DFT results

With EAM (force field), we obtain for a (010)-oriented orthorhombic Co<sub>3</sub>NiCu surface (Imm2, #44) (film thickness 3.5 Å) a surface energy of 2.0 J/m².